{"formula": "monoclinic P21/c HfO2 doped with 75% Zr on the cation sites", "case": "σ = 0, single SQS configuration, Zr24Hf8O64", "xc": "HSE06 on r²SCAN+rVV10 geometries", "calculated bandgap (counting any defect levels) [eV]": 5.30}
{"formula": "wz-GaN with a cation-site La concentration of 33.3%", "case": "(0001) thin film under +2% biaxial strain, one quasirandom Ga32La16N48 supercell", "xc": "DFT (LDA)", "remark": "the same calculation in HSE06 missed its lab check", "calculated bandgap (counting any defect levels) [eV]": 1.18}
{"formula": "monoclinic P21/c ZrO2 co-doped with Ca (3.12%) and Ta (6.25%) on the cation sublattice", "case": "σ = 0, single SQS configuration, Zr29Ta2CaO64", "xc": "r²SCAN+rVV10", "remark": "not checked against measurements", "calculated bandgap (counting any defect levels) [eV]": 4.05}
{"formula": "perovskite CaTiO3 with 1 Nb for Ti and 1 N for O in 8 formula units", "case": "lowest arrangement found, stress-free, space group P1", "xc": "HSE06 on r²SCAN+rVV10 geometries", "remark": "not checked against measurements", "calculated bandgap [eV]": 3.50}
{"formula": "3-layer stack of GaS in AbbA CaaC AccA stacking", "case": "site order: bottom to top, uppercase = anion", "xc": "DFT (LDA)", "remark": "not checked against measurements", "calculated bandgap [eV]": 1.73}
{"formula": "polar Pca2₁ phase of HfO2 with 18.8 cat.% Sn", "case": "σ = 0, single SQS configuration, Hf26Sn6O64", "xc": "DFT-HSE06", "remark": "not checked against measurements", "calculated bandgap (counting any defect levels) [eV]": 5.34}
{"formula": "polar orthorhombic (Pca21) Hf0.5Zr0.5O2 with La on 6.25% of the cation sites and compensating vacancies on 1.56% of the O sites", "case": "(001) thin film under -1% biaxial strain, one quasirandom Hf15Zr15La2O63 supercell", "xc": "DFT-PBEsol", "remark": "not checked against measurements", "calculated bandgap (counting any defect levels) [eV]": 3.50}
{"formula": "O-deficient orthorhombic Pca2_1 HfO2 with uncompensated vacancies on 3.12% of the O sites", "case": "(111)-oriented film, 0% biaxial strain, Hf32O62 supercell", "xc": "r²SCAN+rVV10", "remark": "not checked against measurements", "calculated bandgap (counting any defect levels) [eV]": 1.60}
{"formula": "4-layer stack of H-MoTe2 in AbA BcB CaC BcB stacking", "case": "site order: bottom to top, uppercase = anion", "xc": "optB86b-vdW", "remark": "not checked against measurements", "calculated bandgap [eV]": 0.85}
{"formula": "HfO2 (Pbcn, SG 60) with aluminum at 6.25% of cation sites, charge neutrality being kept by oxygen vacancies at 1.56% of oxygen sites", "case": "epitaxially strained to the (001) plane of the polar phase at -3% biaxial strain, in its own lowest-energy orientation, single Hf30Al2O63 SQS", "xc": "HSE06 on r²SCAN+rVV10 geometries", "remark": "not checked against measurements", "calculated bandgap (counting any defect levels) [eV]": 5.52}
{"formula": "stack of 5 WSe2 monolayers arranged AbA, BcB, CaC, AbA, BcB from bottom to top", "case": "site order: bottom to top, uppercase = anion", "xc": "HSE06 on r²SCAN+rVV10 geometries", "remark": "not checked against measurements", "calculated bandgap [eV]": 1.62}
{"formula": "wurtzite GaN with B on 16.7% of the cation sites", "case": "(0001) film at -3% biaxial strain, one quasi-random Ga40B8N48 cell", "xc": "HSE06 on r²SCAN+rVV10 geometries", "remark": "this method missed its lab check", "calculated bandgap (counting any defect levels) [eV]": 3.78}
{"formula": "antipolar Pbca phase of Hf0.5Zr0.5O2 with 6.25% Si substitution on the cation sublattice", "case": "epitaxially strained to the (001) plane of the polar phase at 0% biaxial strain, in its own lowest-energy orientation, single Hf15Zr15Si2O64 SQS", "xc": "HSE06 on r²SCAN+rVV10 geometries", "remark": "not checked against measurements", "calculated bandgap (counting any defect levels) [eV]": 5.31}
{"formula": "wz-AlN with a cation-site B concentration of 8.33%", "case": "(0001)-oriented film at +1% epitaxial strain, biaxial, one Al44B4N48 special quasirandom structure, uniform switching through the hexagonal layered (h-BN-type) phase", "xc": "HSE06 on r²SCAN+rVV10 geometries", "calculated bandgap (at the transition state) [eV]": 4.77}
{"formula": "stack of α-In2Se3-type Ga2Se3 (fourfold side down), α-In2Se3-type Ga2Se3 (fourfold side up) and α-In2Se3-type Ga2Se3 (fourfold side down) (bottom to top) in AbBcA BaCcB CaAbC stacking", "case": "site order: bottom to top, uppercase = anion", "xc": "rev-vdW-DF2 with spin-orbit coupling", "remark": "not checked against measurements", "calculated bandgap [eV]": 0.59}
{"formula": "Fe-doped monoclinic HfO2 (P21/c) with Fe on 18.8% of cation sites and charge-compensating vacancies on 4.69% of O sites", "case": "σ = 0, single SQS configuration, Hf26Fe6O61", "xc": "DFT-HSE06", "remark": "not checked against measurements; an electronic state is unsure", "calculated bandgap (counting any defect levels) [eV]": 3.34}
{"formula": "monoclinic polymorph of ZrO2 (P21/c) with 12.5% overall cation-site Si occupancy built up by filling adjacent cation layers in turn parallel to the bc plane of the polar phase", "case": "relaxed lattice, Zr28Si4O64 simulation cell", "xc": "r²SCAN+rVV10", "remark": "not checked against measurements", "calculated bandgap (counting any defect levels) [eV]": 3.85}
{"formula": "Er-doped monoclinic Hf0.5Zr0.5O2 (P21/c) with Er on 6.25% of cation sites and charge-compensating vacancies on 1.56% of O sites", "case": "epitaxially strained to the (001) plane of the polar phase at 0% biaxial strain, in its own lowest-energy orientation, single Hf15Zr15Er2O63 SQS", "xc": "DFT (LDA)", "remark": "not checked against measurements; 4f levels left out", "calculated bandgap (counting any defect levels) [eV]": 3.65}
{"formula": "perovskite SrTiO3 with 1 V_Ti + 2 V_O per 8 f.u.", "case": "space group P1, fully optimized lattice, most stable atomic arrangement found", "xc": "r²SCAN+rVV10", "remark": "not checked against measurements", "calculated bandgap [eV]": 2.14}
{"formula": "wurtzite Al0.83Sc0.17N with In on 16.7% of the cation sites", "case": "stress-free, one quasi-random Al32Sc8In8N48 cell, lowest unconstrained path found for polarization reversal in 48 formula units", "xc": "HSE06 on r²SCAN+rVV10 geometries", "calculated bandgap (at the transition state) [eV]": 3.52}
{"formula": "tetragonal-phase HfO2 with space group P42/nmc", "case": "ε_xx = ε_yy = +2% referred to the polar phase's (101) plane, this phase's own lowest-energy orientation", "xc": "DFT-r2SCAN", "remark": "not checked against measurements; the tetragonal cell is distorted, and is tetragonal only on average", "calculated bandgap [eV]": 5.37}
{"formula": "lanthanum-doped tetragonal Hf0.5Zr0.5O2 (P42/nmc), 6.25% of cation sites, with O vacancies on 1.56% (compensating) plus 3.12% (uncompensated) of O sites", "case": "σ = 0, single SQS configuration, Hf15Zr15La2O61", "xc": "DFT-HSE06", "remark": "not checked against measurements; the tetragonal cell is distorted, and is tetragonal only on average", "calculated bandgap (counting any defect levels) [eV]": 2.08}
{"formula": "polar orthorhombic (Pca21) ZrO2 with Gd on 6.25% of the cation sites and compensating vacancies on 1.56% of the O sites", "case": "epitaxially strained to the (111) plane of the polar phase at +1% biaxial strain, in its own lowest-energy orientation, single Zr30Gd2O63 SQS", "xc": "r²SCAN+rVV10", "remark": "not checked against measurements; 4f levels left out", "calculated bandgap (counting any defect levels) [eV]": 3.96}
{"formula": "rock salt Al0.75Sc0.25N with Ga on 25% of the cation sites", "case": "stress-free, one quasi-random Al24Sc12Ga12N48 cell", "xc": "r²SCAN+rVV10", "remark": "the same calculation in HSE06 missed its lab check", "calculated bandgap (counting any defect levels) [eV]": 2.42}
{"formula": "monoclinic (P21/c) ZrO2 with Ga on 3.12% of the cation sites and Ta on 3.12% of the cation sites", "case": "stress-free, one quasi-random Zr30GaTaO64 cell", "xc": "HSE06 on r²SCAN+rVV10 geometries", "remark": "not checked against measurements", "calculated bandgap (counting any defect levels) [eV]": 5.11}
{"formula": "monoclinic P21/c ZrO2 doped with 9.38% Ce on the cation sites", "case": "σ = 0, single SQS configuration, Zr29Ce3O64", "xc": "DFT-HSE06", "remark": "not checked against measurements", "calculated bandgap (counting any defect levels) [eV]": 4.20}
{"formula": "RP-structured Sr4Ti3O10", "case": "(001) film at +1% biaxial strain, space group Fmm2", "xc": "DD-PBE0 on r²SCAN+rVV10 geometries", "remark": "not checked against measurements", "calculated bandgap [eV]": 3.49}
{"formula": "wurtzite AlN alloyed with Mg and V at 25% and 12.5% of the cation sites, respectively", "case": "σ = 0, single SQS configuration, Al30Mg12V6N48", "xc": "DFT-r2SCAN", "remark": "the same calculation in HSE06 missed its lab check", "calculated bandgap (counting any defect levels) [eV]": 0.54}
{"formula": "layered hexagonal Al0.75Sc0.25N, held flat, with Zr substituted on 18.8% of cation sites and 6.25% of cation sites left vacant for charge compensation", "case": "σ = 0, single SQS configuration, Al24Sc12Zr9N48", "xc": "HSE06 on r²SCAN+rVV10 geometries", "remark": "this method missed its lab check", "calculated bandgap (counting any defect levels) [eV]": 2.43}
{"formula": "o-ZrO2 (Pca2₁, polar)", "case": "ε_xx = ε_yy = +3% referred to the polar phase's (111) plane, this phase's own lowest-energy orientation", "xc": "DFT-PBEsol", "remark": "not checked against measurements", "calculated bandgap [eV]": 3.87}
{"formula": "perovskite SrTiO3 supercell of 8 formula units with 1 Ti replaced by Mg and 1 O removed", "case": "space group P1, fully optimized lattice, most stable atomic arrangement found", "xc": "HSE06 on r²SCAN+rVV10 geometries", "remark": "not checked against measurements; its symmetry isn't settled", "calculated bandgap [eV]": 3.25}
{"formula": "o-Hf0.5Zr0.5O2 (Pca2₁, polar)", "case": "(011) thin film under -2% biaxial strain, one quasirandom Hf16Zr16O64 supercell", "xc": "HSE06 on r²SCAN+rVV10 geometries", "remark": "not checked against measurements", "calculated bandgap [eV]": 5.71}